Calculated properties

| compound | space group | case | functional | specific surface energy [J/m^2] |
|---|---|---|---|---|
| In2AlN3 | P-3m1 | (10-10) surface, 5.4 Å film | PET-OMat-S (machine-learned potential) | 1.5 |